Computed values

Compound, Space group, System, Functional, Remark, Result
"SiH(NMe2)3 adsorbed on bare NiSi(010), in the setting Pnma, whose b is the shortest axis", -, "coverage 0.89 per nm², intact", rev-vdW-DF2, "not checked against measurements; may include a relaxation of the slab itself; the thin slab distorts; the surface is metastable, as it has a lower form; at best metastable, as a reacted form is lower in r2SCAN+rVV10", adsorption energy (negative if bound) -1.61 eV
clean Mo(110), -, "reaction [C5H7O2]* + Mo(C6H6)2 → [C5H7O2]Mo(C6H6)* + C6H6 at a full inhibitor layer of acetylacetone (enol) (bound by Hacac → C5H7O2* + ½ H2; 3.3 per nm²), less one molecule per cell,, slab cell with a surface area of 1.54 nm²", rev-vdW-DF2//r2SCAN+rVV10, "not checked against measurements; a structure isn't fully relaxed; from a constrained structure, not a true saddle; the constraint may raise the top", transition-state energy (relative to the separated reactants) 2.02 eV
diamond cubic Si, #227, "complex formed by H at an interstitial site and substitutional Sn, charge 0, spin 1/2, about C3v symmetry, nucleus: H with 1 Si at 1.56 Å, part of the defect, 4.39 Å from the atom with the most spin", DD-PBE0 on HSE06 geometries, "this charge is never the stable one; sensitive to the k-mesh; rough, as it's sensitive to the k-mesh", isotropic ¹H hyperfine coupling a 123 MHz; axial ¹H hyperfine coupling b (A∥ = a + 2b) 0.22 MHz
amorphous InGaZnO4 (cooled at 3 K/ps), -, "O atom (neighbours Ga at 1.81 Å (which has 4 O), Zn at 1.95 Å (4 O), In at 2.19 Å (6 O); H at 2.20 Å; 2.2 Å from the defect) at interstitial H (charge 0; as H on metal; nearest metals Zn at 1.7 Å, Ga at 2.1 Å, Zn at 2.8 Å, Ga at 3.2 Å and In at 3.4 Å)", LAK on r2SCAN geometries, a learned potential made the glass; this form is never the stable one in HSE06, net s spin on the atom (in its PAW sphere) 0.005 electrons; net p spin on the atom (in its PAW sphere) 0.095 electrons
amorphous In-Ga-Zn-O (In:Ga:Zn = 2:1:1), -, "In atom (bonded to 5 O and 1 H; to 6 O without the defect; 2.19 Å from the defect) at an O vacancy holding one H (charge +1; as H on metal; the missing O was bonded to 2 In and 2 Zn; nearest metals Zn at 2.0 Å, In at 2.2 Å, In at 2.2 Å, Zn at 2.5 Å and Zn at 3.5 Å)", HSE06 on r2SCAN geometries, "such values missed their lab check, which had only other elements; a learned potential made the glass", quadrupole coupling C_Q of ¹¹⁵In -280 MHz
"amorphous SiO₂ after drying, with 1.4 free OH/nm² and exposed, strained Si centers", -, "N atom (bonded to 2 H and N, and to Si of the surface) of intact adsorbed N2H4, adsorption density 0.69 nm⁻²", r2SCAN+rVV10, "one small patch, and a learned potential made the glass; the surface is metastable, as it has a lower form", bond length N-H 1.02 Å; bond length N-N 1.46 Å; bond length N-Si (to the surface) 1.90 Å; height above the adsorbate-free surface's top heavy atom 0.2 Å
amorphous HfO2 on amorphous InGa3Zn2O8, -, "O atom (bonded to 2 Ga at 1.93 to 2.00 Å, 1 Zn at 1.97 Å and 1 In at 2.36 Å; 2.4 Å from the defect's centre; 4.7 Å into the amorphous InGa3Zn2O8 from the interface) at an O vacancy (charge 0; 4.1 Å into the amorphous InGa3Zn2O8 from the interface) in a stack", r2SCAN ΔSCF on HSE06 geometries, atoms' shifts narrowly missed their lab check; one small model of the interface; includes a wider rearrangement of the stack, core-level O 1s binding-energy shift (relative to the same atom without the defect) 0.13 eV
CH₂NCCH* dissociation to CHCNCH* + H* at the (10-11) surface of ruthenium, -, -, rev-vdW-DF2, this method missed its lab check, activation barrier from the adsorbed reactant 0.74 eV; energy of the transition state relative to the gas-phase reactant -3.87 eV
the gas-phase reaction [AlMe2Et]2 → 2 AlMe2Et, -, -, CCSD(T)//PBE0-D3(BJ), -, dissociation enthalpy at 298 K 87.7 kJ/mol
initially clean rutile TiO₂(110) with 5.2 O atoms per nm² each replaced by 2 Cl atoms, -, "reaction O(surface) + 2 HCl(g) → 2 Cl(surface) + H2O(g), A = 1.15 nm² per surface cell", rev-vdW-DF2//r2SCAN+rVV10, "not checked against measurements; a rebuilt layer, which a real surface needn't reach; sensitive to the slab's thickness", mean reaction energy (from zero up to this coverage) -0.56 eV; mean reaction energy (from 3.5 per nm² up to this coverage) -0.04 eV
hydroxylated monoclinic ZrO₂(001) with 7.5 bridging OH/nm², -, "reaction O-H* + Zr(NMe2)4 → O-Zr(NMe2)3* + HNMe2 (first ligand exchange), lateral cell area of 1.07 nm²", HSE06-D3(BJ)//r2SCAN+rVV10, r2SCAN+rVV10 missed its lab check on barriers; includes a rearrangement after desorption; no saddle was found; other bonds change too; the barrier from the intact adsorbed state is unknown, "overall barrier (largest rise from any state to a later one, desorption included) 0.02 eV"
amorphous In-Ga-Zn-O (In:Ga:Zn = 1:3:2), -, "O atom (bonded to 1 In, 2 Ga and 1 Zn; to 2 Ga and 1 Zn without the defect; 3.64 Å from the defect) at an O vacancy (charge +2; the missing O was bonded to 1 In and 2 Ga; nearest metals Ga at 2.3 Å, In at 2.3 Å, Ga at 2.8 Å, Ga at 3.2 Å and Ga at 3.2 Å)", LAK on r2SCAN geometries, such values missed their lab check; a learned potential made the glass, quadrupole coupling C_Q of ¹⁷O 3.63 MHz
MoO(OH)Cl₂* dissociation to MoOCl₂* + OH* on Si-terminated MoSi₂(112) (tetragonal phase), -, -, RPBE//rev-vdW-DF2, this method puts whole depositions too far uphill, reaction energy (each species adsorbed separately) -0.80 eV
amorphous In-Ga-Zn oxide (In:Ga:Zn = 4:1:1), -, "O atom (bonded to 2 In, 1 Ga and 1 Zn; 2.54 Å from the defect) at an O vacancy holding one H (charge +1; as H on metal; the missing O was bonded to 2 In, 1 Ga and 1 Zn; nearest metals Ga at 2.0 Å, Zn at 2.2 Å, In at 2.4 Å, In at 2.6 Å and In at 2.8 Å)", LAK on r2SCAN geometries, such values missed their lab check; a learned potential made the glass, quadrupole coupling C_Q of ¹⁷O 2.39 MHz
amorphous HfO₂ with 6.7×10¹⁴ OH/cm², -, "reaction SiMe3(NHSiMe3) → SiMe3* + NHSiMe3* (SiMe3(NHSiMe3) = hexamethyldisilazane), slab cell with a surface area of 1.19 nm²", rev-vdW-DF2//r2SCAN+rVV10, "not checked against measurements; a product has no bond to the surface, and might desorb; one patch of a glass that a learned potential made", reaction energy (from the separated reactants to the adsorbed products) -0.72 eV
CH₃ adsorbate on an ε-TaN(10-11) slab with N termination, -, -, optB88-vdW//rev-vdW-DF2, the same calculation in rev-vdW-DF2 missed its lab check, adsorption energy (negative if bound) -2.77 eV; formation energy (against CH4(g) and H2(g)) -0.36 eV